Simulation summary

InGaZnO4 (P2/m), Zn on Ga's site, Ga and Zn ordered in rows, charge -1, atom: Ga with 5 O at 1.86 to 2.02 Å, 3.1 Å from the defect | r²SCAN ΔSCF (remark: such values missed their lab check, which had only other elements) | change in gallium 2p binding energy from its perfect-crystal value -0.59 eV | initial-state contribution to the Ga 2p core-level shift relative to the perfect crystal -0.59 eV | final-state relaxation contribution to the Ga 2p BE shift from the perfect-lattice value 0.00 eV